DFT results

r2SCAN+D3(BJ)-ATM predicts that a (100) slab of Pd5Rh [#65] (7.7 Å thick layer) has a surface energy of 2.10 J/m². GGA-PBEsol gives Nb replacing Ir in CoIrO6Sr3 [#167] (1 in every 4 substituted) a density of states N(E) averaged over approximately EF ± 0.4 eV of 0.392 states/eV per atom, a degree of spin polarisation around EF of -72.69 %, a net spin magnetisation per cell of 14 μ_B and a largest single-site spin moment (m_max) of 2.583 μ_B.